## fluorinated rutile SnO2(110), with 9.3 F per nm², reaction Sn(SCH3)2* + F* + CH3SH(g) → Sn(SCH3)3* + HF(g) at a top Sn atom (originally bonded to 5 O and 1 F), 1.29 nm² cell
RPBE//r2SCAN+rVV10 results
remark: not checked against measurements; a state may be metastable; sensitive to the slab's thickness
ligand uptake energy (negative = exothermic): 0.09 eV

## amorphous phase of In-Ga-Zn-O with 1:4:1 cation stoichiometry, O atom (bonded to 1 Ga and 2 Zn; 3.02 Å from the defect) at an O vacancy (charge +2; the missing O was bonded to 1 In, 1 Ga and 1 Zn; nearest metals Ga at 2.4 Å, Zn at 2.6 Å, In at 2.6 Å, Ga at 2.8 Å and Ga at 2.9 Å)
HSE06 on r2SCAN geometries results
remark: such values missed their lab check; a learned potential made the glass; the sign means little, as η is near 1
nuclear quadrupole coupling constant C_Q of ¹⁷O: -4.99 MHz

## clean Si(100)-p(2×2) buckled-dimer surface after addition of 0.8 HBr per nm², recoil ejection of SiH from the surface, T = 0 K, supercell area 1.18 nm², one trajectory following a 8.174 eV outward normal recoil of the whole SiH species, with its Si atom 2.02 Å deeper than the topmost atom and 3 Si–Si bonds to the surface
r2SCAN molecular dynamics results
increase in potential energy at t = 7.47 fs: 1.05 eV
increase in potential energy at t = 15.62 fs: 3.17 eV
increase in potential energy at t = 26.1 fs: 5.26 eV
increase in potential energy at t = 39.28 fs: 6.08 eV
increase in potential energy at t = 56.06 fs: 6.26 eV
increase in potential energy at t = 76.09 fs: 6.80 eV

## La-doped antipolar orthorhombic Pbca HfO₂ with 12.5% La on the cation sites and 3.12% charge-compensating O vacancies on the O sites, in-plane cell vectors of the polar phase's (111) plane scaled by -2% biaxial strain, own orientation of lowest energy, one special quasi-random Hf₂₈La₄O₆₂ cell
GGA-PBEsol results
remark: not checked against measurements
shortest edge length of the pseudo-cubic unit cell: 5.017 Å
intermediate pseudo-cubic cell parameter: 5.122 Å
longest pseudocubic lattice parameter: 5.237 Å

## Ru-decorated Σ3(111)/[1-10] coherent twin GB in fcc-Rh, Rh-site substitution, solute areal density 3.2 nm⁻²
r2SCAN + Landauer transport results
remark: this method missed its lab check on pure metals' clean boundaries; the solute hardly binds there; the solute's site lies off the boundary plane; may not be converged
added area-specific resistance vs. the undoped boundary: 0.0301 fΩ m²
RA: 0.104 fΩ m²
mean electron reflectivity: 18.7 %
Landauer conductance per unit cross-sectional area: 1.799 ×10¹⁵ S/m²

## Al₂O₃-covered, arsenic-terminated In₀.₅Ga₀.₅As(001), As dangling bond (backed by one Al, one Ga and one In) with added F (charge -1; spin moment 1 μB; 0.3 Å into the In0.5Ga0.5As from the interface; nearest its centre are Al at 1.5 Å, F at 1.6 Å and As at 1.6 Å) in a stack
PBEsol on HSE06 geometries results
remark: atoms' shifts narrowly missed their lab check; one small model of the interface; the alloy is an ordered stand-in; the passivant doesn't stay bonded at the defect; the defect has rebonded away from its first site
defect-induced initial-state ΔEB(Al 2p) for one atom at a distance of 1.5 Å from the defect center: -0.76 eV
defect-induced initial-state ΔEB(As 3d) for one atom at a distance of 1.6 Å from the defect center: -0.97 eV
defect-induced initial-state ΔEB(Ga 2p) for one atom at a distance of 2.5 Å from the defect center: -0.28 eV
defect-induced initial-state ΔEB(O 1s) for one atom at a distance of 2.5 Å from the defect center: -0.47 eV
defect-induced initial-state ΔEB(O 1s) for one atom at a distance of 2.9 Å from the defect center: -0.50 eV
defect-induced initial-state ΔEB(O 1s) for one atom at a distance of 3.3 Å from the defect center: -0.78 eV

## Ta in Im-3m, cubic, Cr substituting for Ta at the (112) coherent twin boundary, after in-plane rigid-body translation from the ideal configuration
r²SCAN results
magnetic moment of the chromium atom on the lattice site closest to the fault: 2.63 μ_B
local magnetic moment on Cr in the bulk-like region away from the fault: 2.46 μ_B

## 2H-AlN, Ge at the Al position adjacent to Zr at the Al position, charge +1, spin 1/2, about Cs symmetry, nucleus: N with 1 Ge at 1.85 Å, 2 Al at 1.91 Å and 1 Zr at 2.24 Å, 2.24 Å from the atom with the most spin
DD-PBE0 on HSE06 geometries results
remark: this charge is never the stable one; rough, as it's sensitive to the k-mesh
isotropic ¹⁴N hfcc: 0.38 MHz
nitrogen-14 anisotropic hyperfine parameter (A∥ − a)/2: 0.70 MHz

## Ir(111) surface step CH₃CH₂OH(a) → CH₂CH₂OH(a) + H(a) (1.9 MeCp/nm² preadsorbed), A = 1.61 nm²
r2SCAN+rVV10//rev-vdW-DF2 results
remark: the same calculation in rev-vdW-DF2 missed its lab check on clean surfaces' barriers
activation energy (Ea) relative to the adsorbed reactant state: 0.75 eV
transition-state energy relative to the separately adsorbed products: 0.99 eV

## gaseous Mg(NH2)(NHtBu)⁺, doublet, cation of: amido(tert-butylamido)magnesium
ωB97X-D3(BJ) results
shortest central atom–ligand distance d(Mg–N): 1.851 Å
longest centre–ligand distance r_max(Mg–N): 2.054 Å
angle N-Mg-N: 177 deg

## argutite (GeO₂), Fe at the Ge position, charge -1, spin 5/2, about D2h symmetry, nucleus: Ge with 6 O at 1.83 to 1.92 Å, 3.44 Å from the atom with the most spin, mean of 4 alike
HSE results
remark: the isotropic part lacks core polarization
⁷³Ge isotropic HF parameter a: -0.60 MHz
anisotropic ⁷³Ge hyperfine coupling constant b (A∥ = a + 2b): -0.10 MHz

## (0001) surface of β-Si₃N₄ bearing 6.0 NH₂ and 6.0 NH per square nanometer, band of the wag of NH2 bonded to Si (mixed with the Si-N stretch of NH2 bonded to Hf and Si; one mode per cell) at the reacting site after the step N-H* + N-Hf(NH2)3* → (N)2Hf(NH2)2* + NH3 (earlier: HfCl4 binds at N-H and loses Cl as HCl, then NH3 replaces the grafted group's Cl with NH2, releasing HCl (three times)), simulation cell of 1.5 nm²
GGA-PBEsol results
remark: not checked against measurements; the product may have lower forms
absolute IR intensity A per cell (E-field perpendicular to the surface): 0.2 km/mol

## reaction Ti(C6H6)* → Ti* + C6H6* on Si/Ti-terminated C54-TiSi2(131) (axes a < b < c)
optB88-vdW//rev-vdW-DF2 results
remark: this method puts whole depositions too far uphill
energy of reaction with all species adsorbed separately: 0.93 eV

## amorphous phase of In-Ga-Zn-O with 5:1:6 cation stoichiometry, O atom (bonded to 2 In and 1 Zn; to 3 In and 1 Zn without the defect; 3.26 Å from the defect) at an O vacancy holding one H (charge +1; as H on metal; the missing O was bonded to 3 In; nearest metals In at 2.1 Å, In at 2.3 Å, In at 2.5 Å, Zn at 3.4 Å and In at 3.5 Å)
r²SCAN results
remark: such values missed their lab check; a learned potential made the glass
nuclear quadrupole coupling constant C_Q of ¹⁷O: 0.94 MHz
quadrupolar asymmetry: 0.82

## 3C-SiC in F-43m, P on Si's site next to a vacancy of C, 3C polytype, charge 0, spin 1/2, about Cs symmetry, nucleus: Si with 3 C at 1.88 to 1.98 Å, 3.03 Å from the atom with the most spin, mean of 2 alike
PBEsol on HSE06 geometries results
remark: another electronic state than HSE06's
integrated spin magnetization in the atom's Voronoi volume: 0.029 electrons

## single Zr adatom at an A step (with a square microfacet) of Ru(0001)
transition-state theory on PBEsol results
remark: the same calculation in r2SCAN+rVV10 missed its lab check on barriers
single-path rate of adatom descent at the step via the hopping mechanism at 25 °C: 2.9 s⁻¹
single-path rate of adatom descent at the step via the hopping mechanism at 100 °C: 690 s⁻¹
single-path rate of adatom descent at the step via the hopping mechanism at 250 °C: 360000 s⁻¹
single-path rate of adatom descent at the step via the hopping mechanism at 400 °C: 1.1e+07 s⁻¹